[DFT-PBE] AgLi₄Br₅ in I4/mmm, no. 139, on the lattice of Li4AgCl5: calculated direct band gap = 3.405 eV
[DFT-PBE] In4AlGa3N7P in Pm: a-axis length = 8.131 Å, b-axis lattice constant = 3.456 Å, c lattice constant = 8.346 Å, density = 5.845 g/cm^3, average distance from each atom to its closest neighbor = 2.044 Å, interaxial angle β in the conventional cell = 92.92 degrees